Sr2Au3Ga [Pmm2, #25], Zn incorporated on the Ga sublattice (Zn_Ga), site fraction 1/4 by HSE06 → substitutional energy 0.23 eV
NbAu2 [P6/mmm, #191], Ge incorporated on the Au sublattice (Ge_Au), site fraction 1/18 by r²SCAN → substitutional energy 0.95 eV
ordered In0.25Ga0.25Al0.5P [I-42m, #121], Ge incorporated on the Al sublattice (Ge_Al), site fraction 1/16 by MS0 (remark: doubtful: it includes the strain energy of another functional's geometry) → substitutional energy 2.74 eV
ordered Sn0.0625Si0.4375Ge0.5 [P-4m2, #115], Pb incorporated on the Si sublattice (Pb_Si) (site 3 of 4), site fraction 1/14 by PBEsol → substitutional energy 0.91 eV
Ca3PdGa3Ge2 [P31m], Al substituting for Ge, 1 in 6 by optB88-vdW (remark: doubtful: it includes the strain energy of another functional's geometry) → substitutional energy 0.82 eV
A15 Nb3Pt [Pm-3n, #223], Cr incorporated on the Pt sublattice (Cr_Pt), site fraction 1/8 by HSE06 (remark: doubtful: it includes the strain energy of another functional's geometry) → substitutional energy 2.45 eV
AgIn5S4Se4 [P-42m, #111], Zn incorporated on the In sublattice (Zn_In) (next to 2 S and 2 Se), site fraction 1/10 by r²SCAN → substitutional energy 0.47 eV
ordered In0.25Ga0.5Al0.25Se [P3m1, #156], Zn incorporated on the Al sublattice (Zn_Al) (next to 1 In and 3 Se), site fraction 1/6 by rVV10 → substitutional energy 0.59 eV
MgZr2 [C2/m, #12], Na incorporated on the Zr sublattice (Na_Zr), site fraction 1/24 by r2SCAN+SOC (remark: doubtful: it includes the strain energy of another functional's geometry) → substitutional energy 1.47 eV
Ba4As2ClI [P2/m], S substituting for Cl, 1 in 4 by HSE06 → substitutional energy 1.55 eV
Mg2MnO3 [C2/m, #12], In incorporated on the Mg sublattice (In_Mg), site fraction 1/8 by r2SCAN+rVV10 (remark: doubtful: it includes the strain energy of another functional's geometry) → substitutional energy 5.30 eV
Fe5Si3 [P6_3/mcm, #193], Al incorporated on the Fe sublattice (Al_Fe) (15-fold site), site fraction 1/20 by r2SCAN+rVV10 → substitutional energy 0.26 eV